Calculated properties

crystal & symmetry & method & net spin moment [μB/atom] \\
\hline
HNi2 & P-3m1 & r²SCAN & 0.00 \\